1. (30-32) twin grain boundary in WC-structure TaN: r²SCAN (remark: not checked against measurements) ideal work of cleavage of the bulk crystal on the GB planes 6.39 J/m2
2. β-Sn STGB with boundary plane (552) and tilt axis [1-10]: r²SCAN (remark: not checked against measurements) ideal work of cleavage of the bulk crystal on the GB planes 1.09 J/m2